1. Cs2Pt3USe6 (space group Fmmm): r2SCAN+rVV10 shifted to the HSE06 gap theoretical energy difference ΔE (absorption onset minus band gap) 0.06 eV, direct optical absorption onset E_onset at 10 μm⁻¹ 2.92 eV, direct absorption coefficient at 589 nm 1.4 per μm, ideal solar cell efficiency η (thickness L = 0.5 μm, direct absorption) 21.9 %